## CuAlIBr3 [P1]
HSE results
calculated smallest direct band-gap energy E_g,dir: 4.09 eV
calculated band gap including spin-orbit coupling: 3.99 eV
calculated direct gap E_g,dir with spin-orbit coupling included: 3.99 eV